Simulation summary

We ran PBEsol on substitutional Te on the Br site (Te_Br) in tetragonal SnCs2Br2Cl4 (I4/mmm) (1 out of 8) and found that its substitution energy is 2.7 eV.

We ran OFR2 on substitutional As on the Se site (As_Se) in rhombohedral MoTaS3Se (R3m) (1 out of 4) (remark: doubtful: it includes the strain energy of another functional's geometry) and found that its substitution energy is 1.5 eV.

We ran PBEsol on substitutional Pb on the Tl site (Pb_Tl) (site 2 of 2) in rhombohedral Tl2CoGeO6 (R3) (1 out of 8) (remark: doubtful: two programs disagree under PBEsol) and found that its substitution energy is -0.7 eV.

When substitutional Mg on the In site (Mg_In) (next to 2 As and 2 Sb) in monoclinic Al3In3As4Sb2 (P2) (1 out of 6) is calculated with HSE06 (remark: doubtful), the substitution energy is 0.3 eV.

We ran PBEsol on substitutional Nb on the Ta site (Nb_Ta) (site 2 of 2) in orthorhombic ordered Zr0.5Ti0.5TaSi4 (Pmm2) (1 out of 8) and found that its substitution energy is -0.4 eV.

When substitutional Lu on the Y site (Lu_Y) (next to 3 As, 2 Bi and 1 Se) in monoclinic BiY4As2Se (P2/m) (1 out of 16) is calculated with PET-OMat-S (machine-learned potential), the substitution energy is 0.3 eV.

We ran LDA on substitutional Sb on the Se site (Sb_Se) in orthorhombic LiH2SeI (Pmma) (1 out of 8) (remark: doubtful: it includes the strain energy of another functional's geometry) and found that its substitution energy is 2.1 eV.

We ran PBEsol on substitutional Hg on the Ga site (Hg_Ga) (site 2 of 2) in monoclinic ordered In0.25Ga0.5Al0.25As (Pm) (1 out of 8) and found that its substitution energy is 1.3 eV.

We ran PET-OMat-S (machine-learned potential) on substitutional Be on the Si site (Be_Si) in hexagonal Hf5Si3 (P63/mcm) (1 out of 12) and found that its substitution energy is 1.8 eV.

When In substituting for Mg in MgPt2Al (I4/mmm) (1 in 8) is calculated with PBEsol, the substitution energy is 1.4 eV.

We ran PBEsol on substitutional Pt on the Ni site (Pt_Ni) in tetragonal NiRh2Sc (P4/mmm) (1 out of 8) and found that its substitution energy is -0.9 eV.

When Sb substituting for Ge (site 1 of 5) in Sn3Si5C3Ge5 (Pm) (1 in 10) is calculated with r²SCAN+SOC (remark: doubtful: it includes the strain energy of another functional's geometry), the substitution energy is 1.2 eV.

We ran HSE06 on substitutional Co on the Cr site (Co_Cr) in CuAl2-type Cr2B (1 out of 16) and found that its substitution energy is 0.0 eV.

When substitutional Fe on the Co site (Fe_Co) (3-fold site) in orthorhombic Co5B2Si (Fmmm) (1 out of 20) is calculated with PBEsol, the substitution energy is 0.0 eV.

When substitutional As on the Si site (As_Si) in hexagonal Co3Si (P63/mmc) (1 out of 6) is calculated with PBEsol (remark: doubtful: the cells may be in different spin or electronic states, so their differences needn't come from the stated change), the substitution energy is 1.2 eV.

When Bi substituting for In (site 1 of 6) in AgIn6Au5Sn3 (P1) (1 in 12) is calculated with r2SCAN (remark: doubtful: it includes the strain energy of another functional's geometry), the substitution energy is 0.7 eV.

We ran r²SCAN+D3(BJ)-ATM on Sn substituting for Bi in BaBi2Al2O7 (R32) (1 in 8) and found that its substitution energy is 0.3 eV.

We ran LDA on substitutional Cd on the Au site (Cd_Au) in rhombohedral Sn4AuNi2 (R-3m) (1 out of 4) (remark: doubtful: it includes the strain energy of another functional's geometry) and found that its substitution energy is 0.7 eV.

We ran r2SCAN on Sb substituting for Si (site 2 of 3) in Ca2Pt3PdSi4 (C222) (1 in 12) and found that its substitution energy is 1.1 eV.

When substitutional Ge on the As site (Ge_As) in monoclinic Pd2AsTe (P21/c) (1 out of 8) is calculated with SevenNet-l3i5 (machine-learned potential) (remark: doubtful: it relaxed to a cell whose proportions differ from the given one's by over 8%), the substitution energy is -0.3 eV.

We ran r2SCAN on I substituting for Se (3-fold site) in a sheet of Bi2Sb2Se3Te3 (1 in 6) and found that its substitution energy is 0.2 eV.

When substitutional Sb on the Ta site (Sb_Ta) in hexagonal NbTa2N3 (P63/mmc) (1 out of 16) is calculated with r2SCAN, the substitution energy is 6.0 eV.

When substitutional B on the C site (B_C) (site 1 of 4) in triclinic ordered Ge1.75Si1.25C (P1) (1 out of 8) is calculated with HSE06 (remark: doubtful: it includes the strain energy of another functional's geometry), the substitution energy is -1.6 eV.

We ran PBEsol on substitutional Cd on the Zn site (Cd_Zn) in cubic ZnCuAs (F-43m) (1 out of 8) and found that its substitution energy is 0.3 eV.

When substitutional Sn on the W site (Sn_W) in tetragonal WO3 (P-421m) (1 out of 8) is calculated with PBEsol (remark: doubtful: the cells may differ in a second way, such as a distortion that only some of them made, so their differences needn't come from the stated change), the substitution energy is 6.4 eV.

We ran r2SCAN on substitutional S on the O site (S_O) (next to 2 Fe and 2 Ti) in triclinic Ti2FeO5 (P-1) (1 out of 20) and found that its substitution energy is 3.8 eV.

We ran PBEsol on Na substituting for W in WAl5 (P6322) (1 in 8) and found that its substitution energy is 3.0 eV.

When substitutional Si on the Ga site (Si_Ga) (site 1 of 3) in monoclinic Ga3In3P5As (Pm) (1 out of 6) is calculated with MS-PBEl (remark: doubtful: it includes the strain energy of another functional's geometry), the substitution energy is 1.4 eV.

When substitutional As on the Si site (As_Si) in hexagonal Sn3Zr5Si (P63/mcm) (1 out of 4) is calculated with SevenNet-l3i5 (machine-learned potential), the substitution energy is -0.6 eV.

When substitutional Ga on the Zn site (Ga_Zn) (site 2 of 5) in trigonal Zn5MgTe6 (P3m1) (1 out of 15) is calculated with MACE-MPA-0 (machine-learned potential), the substitution energy is 0.5 eV.

When substitutional Ga on the Ge site (Ga_Ge) (site 4 of 5) in orthorhombic ordered Ge0.9375Si0.0625 (Fmm2) (1 out of 30) is calculated with SOGGA (remark: doubtful: it includes the strain energy of another functional's geometry), the substitution energy is 0.2 eV.

We ran PET-OMat-S (machine-learned potential) on substitutional Ag on the Cu site (Ag_Cu) in tetragonal AlCuTe2 (I-42d) (1 out of 8) and found that its substitution energy is 0.0 eV.